- Nb5Se2S2 [P42/n], (110) surface: r2SCAN surface energy per unit area 0.66 J m-2
- MgZrS2 [P63/mmc], (0001) surface: r2SCAN surface energy per unit area 1.27 J m-2
- YZr$_{3}$N$_{4}$(10$\bar{1}$1) [P6$_{3}$mc]: r2SCAN surface energy per unit area 1.97 J m-2
- SrBeF$_{4}$(001) [P2$_{1}$/c]: r2SCAN surface energy per unit area 0.48 J m-2